Calculated properties

With PBEsol+DMFT at 600 K with a fixed double counting, we obtain for monoclinic MnFe3Ga (space group P2_1/m) a magnetic-ion contribution to the states at the poorer edge of the DMFT gap (0 if there is no gap or a wide band sets it) of 0.00 % and an average long-lived magnetic moment of the Mn atoms from DMFT of 3.04 μ_B.
Calculations on triclinic ZnNi9O10 (space group P-1) (double counting: following, bands: pbesol, kelvin: 600) with PBEsol+DMFT at 600 K with no U on the anions yield a magnetic-ion contribution to the states at the poorer edge of the DMFT gap (0 if there is no gap or a wide band sets it) of 0.00 %.
With PBEsol+DMFT at 600 K, we obtain for monoclinic iron(III) niobate (space group P2/c) a magnetic-ion contribution to the states at the poorer edge of the DMFT gap (0 if there is no gap or a wide band sets it) of 8 %.
Calculations on monoclinic LaTi2Pd2 (space group C2/m) (double counting: fixed, bands: pbesol, kelvin: 600) with PBEsol+DMFT at 600 K with a fixed double counting yield a magnetic-ion contribution to the states at the poorer edge of the DMFT gap (0 if there is no gap or a wide band sets it) of 0.00 %.